alpha-quartz GeO2, Mg incorporated on the Ge sublattice (Mg_{Ge}), charge -1, spin 1/2, about C2 symmetry, nucleus: Ge with 4 O at 1.74 to 1.76 Å, 1.74 Å from the atom with the most spin, mean of 2 alike by HSE06 → quadrupole coupling eQVzz/h of ⁷³Ge 19.7 MHz, field-gradient asymmetry η 0.68, net spin on the atom (in its Voronoi cell) -0.005 electrons, net s spin on the atom (in its PAW sphere) -0.005 electrons, net p spin on the atom (in its PAW sphere) -0.007 electrons, net d spin on the atom (in its PAW sphere) 0.005 electrons
monoclinic ZrO2, Ge incorporated on the Zr sublattice complexed with Nb incorporated on the Zr sublattice (Ge_{Zr}–Nb_{Zr}), charge 0, spin 1/2, about C1 symmetry, nucleus: Ge with 3 O at 1.84 to 1.86 Å, part of the defect and with the most spin by DD-PBE0 on HSE06 geometries (remark: this charge is never the stable one) → quadrupole coupling eQVzz/h of ⁷³Ge 29.4 MHz, net spin on the atom (in its Voronoi cell) 0.475 electrons